Np(BH4)4 (P42/nmc): calculated and measured properties

Density: calculated: r²SCAN+rVV10 2.37 g/cm³ | measured: 2.21 g/cm³ (tetragonal); 2.23 g/cm³